Simulation summary

At the DD-r²SCAN level, a fluorine substitutional on oxygen neighboring a tin substitutional on hafnium in m-HfO2 (in its lowest form at each charge) (remark: its two charges lie on unlike sites or axes; not checked against measurements) shows a transition level above valence band (+1/-1) of 4.80 eV, a pressure coefficient of the transition level's height above the valence band (+1/-1) of 50 meV/GPa and a pressure coefficient of the transition level's depth below the conduction band (+1/-1) of -42 meV/GPa. At the r²SCAN+rVV10 level, the band of the Si-N stretch of NH2 bonded to Si (mixed with the motion of the slab's own bonds; bend of NH bonded to two Si; one mode per cell) at the reacting site after the step N-HfCl3* + NH3 → N-HfCl2(NH2)* + HCl (earlier: HfCl4 binds at N-H and loses Cl as HCl) on β-Si3N4(0001) with 6.0 NH2/nm² and 6.0 NH/nm² (1.5 nm² cell) (remark: not checked against measurements; the product may have lower forms) shows an infrared intensity (per cell, field normal to the surface) of 2.3 km/mol. According to DFT (PBEsol), RuAl (CsCl structure) Σ3 (112)[1-10] STGB containing Co substituted for Ru (2.29 solute atoms per nm²) (remark: the functionals differ on the solute's moment) has a magnetic moment of the Co solute of 0.93 μB. According to HSE06 on r²SCAN+rVV10 geometries, planar-constrained hexagonal h-AlN with 4.17% of the cations replaced by Mg and 4.17% by Si (stress-free, one quasi-random Al44Mg2Si2N48 cell) (remark: not checked against measurements) has an energy relative to the wurtzite phase of 222.6 meV per formula unit. At the r2SCAN meta-GGA level, an O atom (bonded to 3 Ga; 3.15 Å from the defect) at an O vacancy (charge +2; the missing O was bonded to 4 Ga; nearest metals Ga at 1.9 Å, Ga at 2.1 Å, Ga at 2.2 Å, Ga at 2.4 Å and Ga at 3.6 Å) in amorphous oxide of Ga and Zn in the atomic ratio 5:1 (remark: such values missed their lab check; a learned potential made the glass) shows a quadrupole coupling C_Q of ¹⁷O of 5.22 MHz and a field-gradient asymmetry η of 0.65. At the RPBE ΔSCF on r²SCAN+rVV10 geometries level, a C atom (bonded to 3 H and O) of intact adsorbed MeOH on Ru(0001), with a quarter layer of O in hcp hollows (2×2) (coverage 0.99 per nm²) shows a core-level C 1s binding energy (from the Fermi level, calibrated to one measured line) of 286.31 eV. According to r2SCAN meta-GGA, an O atom (bonded to 3 Ga; 2.92 Å from the defect) at interstitial H (charge +1; as a hydroxyl; nearest metals Ga at 2.5 Å, Ga at 2.5 Å, Ga at 2.7 Å, Ga at 2.7 Å and Ga at 2.8 Å) in a-InGaZnO (In:Ga:Zn = 1:4:1) (remark: such values missed their lab check; a learned potential made the glass) has a quadrupole coupling C_Q of ¹⁷O of 5.82 MHz and a field-gradient asymmetry η of 0.24. According to r²SCAN ΔSCF on r²SCAN+rVV10 geometries, a C atom (bonded to N and 2 C; one of 2 alike) of intact adsorbed benzotriazole on bare Si(100) p(2×2) surface with tilted dimers (coverage 0.85 per nm²) (remark: its lab check passed, but had no case like this; less sure, as electrons probably drifted into a level that the hole pulls down) has a core-level C 1s binding energy (from the vacuum level of the adsorbate-free surface, calibrated to one measured line) of 291.01 eV. At the r²SCAN+rVV10 level, the band of the rock of CH3 bonded to C (mixed with the rock of CH2 bonded to C and N; the 3rd highest in wavenumber of 3 such; 2 modes per cell) at the reacting site after the step N-H* + Hf(NEtMe)4 → N-Hf(NEtMe)3* + HNEtMe on AlN(10-10) slab with a single H adsorbed on every top-layer N and a single NH2 on every top-layer Al (0.9 nm² cell) (remark: noisy force constants; the product may have lower forms) shows a share of the named motion in the band of 48 %. At the HSE06 on r²SCAN geometries level, an O atom (neighbours In at 2.07 Å (which has 4 O), In at 2.13 Å (5 O), In at 2.13 Å (5 O); 2.58 Å from the defect) at an O vacancy holding one H (charge 0; as H on metal; the missing O was bonded to 3 In and 1 Ga; nearest metals In at 1.9 Å, Zn at 2.1 Å, In at 2.3 Å, Ga at 3.0 Å and Ga at 3.5 Å) in reduced-density amorphous InGaZnO4 (ρ = 5.53 g cm⁻³) (remark: a learned potential made the glass; this form is never the stable one in HSE06) shows a net s spin on the atom (in its PAW sphere) of 0.012 electrons and a net p spin on the atom (in its PAW sphere) of 0.051 electrons. At the HSE06-D3(BJ)//r²SCAN+rVV10 level, the reaction SiH3CH3(g) → SiH2CH3* + H* (dissociative adsorption; SiH2CH3 goes to the Ge rest atom and H to the Ge adatom) at an adatom and the nearest rest atom (bare Ge and bare Ge) on 2×2 adatom structure of clean Ge(111) (1.66 nm² cell) (remark: not checked against measurements) shows an adsorption energy before reaction (negative if bound) of -0.40 eV and a reaction energy (from the separated reactants to the product) of -1.19 eV. At the r²SCAN on HSE06 geometries level, a silicon substitutional on gallium neighboring a vacancy on the gallium sublattice in wurtzite GaN in P63mc (charge +1, spin 3/2, about C1 symmetry, nucleus: N with 3 Ga at 1.93 to 1.94 Å, with the most spin) (remark: a state with opposed spins is lower; the ground state is unsure) shows a quadrupole coupling eQVzz/h of ¹⁴N of 4.10 MHz and a net spin on the atom (in its Voronoi cell) of 0.836 electrons. According to r²SCAN on r²SCAN+rVV10 geometries, a C atom (bonded to H and 2 C; one of 5 alike) of intact adsorbed MgCp2 on Si-terminated bare CoSi2(111) surface (outermost trilayer Si-Co-Si) (coverage 0.91 per nm²) (remark: partly dissociated, with a bond stretched by over 18%) has a Bader charge of C (ground state) of -0.14 e, a Bader charge of C (with the core hole, counting its charge) of -1.26 e, an adsorbate's gain of Bader electrons with the core hole (which overstates the charge transfer) of 0.70 and a range of the initial-state C 1s shifts over the like atoms (highest less lowest) of 0.51 eV. According to PBE0-D3(BJ)//ωB97X-D3(BJ), the electron-attachment-induced fragmentation of vapor-phase BH2(NCO) into BH(NCO)⁻ and neutral H (remark: not checked against measurements; a ground state's spin is unsure) has a thermochemical threshold energy at 0 K of 3.67 eV. According to r2SCAN meta-GGA, the polar Pca2₁ phase of HfO2 with 6.25 cat.% La and 6.25 cat.% Ta (stress-free, one quasi-random Hf28La2Ta2O64 cell, single domain, axis 1 the long one and 3 along the polarization as counted from fluorite) (remark: not checked against measurements) has an elastic constant C11 of 342 GPa, an elastic constant C22 of 396 GPa, an elastic constant C33 of 382 GPa, an elastic constant C23 of 132 GPa, an elastic constant C13 of 102 GPa and an elastic constant C12 of 136 GPa. At the RPBE ΔSCF on r²SCAN+rVV10 geometries level, a surface Ti atom (bonded to 5 N, and to N of the adsorbate; 0.1 Å above the adsorbate-free surface's top heavy atom) beside the adsorbed product of the step HfCp(NMe2)3 → Hf(C5H5)(NMe2)2* + NMe2* on clean (100) surface of TiN (coverage 0.86 per nm²) (remark: its lab check passed, but had no case like this; the program warned about the relaxation's electronic state; its calibration, in a metal, may not carry over; the product may have lower forms) shows a core-level Ti 2p3/2 binding energy (from the Fermi level, calibrated to one measured line) of 455.17 eV.